RbCrI3 in C2/c | r2SCAN+U+rVV10 shifted to the HSE06 gap | refractive index n (λ → ∞): 1.97 | high-frequency dielectric constant ε∞: 3.88 | index of refraction n for 589 nm light: 2.06 | optical anisotropy Δn in the long-wavelength limit: 0.084 | Δn(589 nm): 0.122 | energy at which direct absorption first reaches 1 per micrometre: 2.42 eV
Ba6Au5 in Immm | DFT-r2SCAN | bandwidth of hyperbolic dispersion: 0.00 eV | average interband dielectric loss factor ε″ over the 800–2500 nm band: 21
Sn2O(CO3) in P2_12_12_1 | DFT-r2SCAN | conduction-band density-of-states effective mass: 5.2 m_0 | effective density of states in the conduction band at 300 K: 3e+20 cm⁻³ | splitting between the lowest and second-lowest conduction bands: 0.00 eV | mh: 4.9 m_0 | m*_DOS,h: 6.1 m_0 | Nv at 300 K: 3.7e+20 cm⁻³
Pd2AuBi in P4/mmm | DFT-r2SCAN | density of states at the Fermi level with spin-orbit coupling: 0.33 per eV per atom